Computed values

compound & symmetry & method & D(E_F) [per eV per atom] \\
\hline
La-Cu compound LaCu₂ & I4₁/amd & DFT (r2SCAN) & 0.61 \\
Sr-Ir compound Sr₃Ir & Cmcm & r2SCAN+rVV10 & 0.58 \\
Nb-V-Fe compound NbV₄Fe₅ & P4/mmm & DFT (r2SCAN) & 0.77 \\
InSb₄Te₇ & P3̄m1 & r2SCAN+rVV10 & 0.26 \\
Ti5Re4Rh & P4/mmm & DFT (r2SCAN) & 0.54 \\
scandium cobalt boride (ScCo₃B₂) & P6/mmm & DFT (r2SCAN) & 0.33 \\
Sr-Cu-Ga compound SrCu₂Ga₅ & Immm & DFT (r2SCAN) & 0.27 \\
lanthanum ruthenium antimonide (La₄RuSb) & P2₁/m & DFT (r2SCAN) & 0.78 \\
lanthanum nickel gallium germanide (La₄Ni₂GaGe₄) & C2/m & DFT (r2SCAN) & 0.50 \\
copper manganese hafnium selenide (CuMnHfSe₄) & Imma & DFT (r2SCAN) & 0.29 \\
Sr2Os3B5 & C2 & DFT (r2SCAN) & 0.34 \\
Ni2GaSi3 & C2221 & DFT (r2SCAN) & 0.15 \\